Q: What does DFT-r2SCAN give for MoRuGe2 (P21)?
A: The avg. distance from Ru to its 13 NNs is 2.810 angstrom and the avg. distance from Mo to its 13 NNs is 2.811 angstrom.

Task: estimate the DFT-r2SCAN result for Co₄GeNi₂Ru₂Si₃ (Pm, no. 6).
Answer: avg. distance from Ru to its 13 NNs 2.609 angstrom and avg. distance from Ni to its 13 NNs 2.586 angstrom